{"compound": "amorphous InGaZnO4 of low density (5.53 g/cm³)", "system": "In atom (bonded to 6 O; 2.81 Å from the defect) at interstitial H (charge +1; as a hydroxyl; nearest metals Zn at 2.5 Å, Zn at 2.5 Å, In at 2.8 Å, Zn at 3.4 Å and In at 3.5 Å)", "method": "DFT (r2SCAN)", "remark": "such values missed their lab check, which had only other elements; a learned potential made the glass; the sign means little, as η is near 1", "QCC C_Q for In-115 [MHz]": -241, "quadrupolar asymmetry": 0.98}